| crystal | case | functional | remark | result |
|---|---|---|---|---|
| cubic aluminum arsenide | iron in an interstitial position (Fe_i) | DFT-r2SCAN | - | Bader charge of the Fe atom (defect charge +2) 0.67 e; Bader charge of the Fe atom (defect charge +1) 0.26 e; Bader charge of the Fe atom (defect charge 0) -0.17 e |
| clean ruthenium (0001) surface | AlCl3 adsorbed on a full inhibitor layer of butanethiol (bound by BuSH → C4H9S* + ½ H2; 5.7 per nm²), less one molecule per cell,, surface cell area 1.57 nm² | transition-state theory on rev-vdW-DF2//r2SCAN+rVV10 | not checked against measurements; with estimated vibrations | Arrhenius activation energy of molecular desorption (250 °C) 1.96 eV; log10 of the rate constant of molecular desorption in s⁻¹ (150 °C) -6.3; log10 of the rate constant of molecular desorption in s⁻¹ (250 °C) -1.9; log10 of the rate constant of molecular desorption in s⁻¹ (350 °C) 1.2 |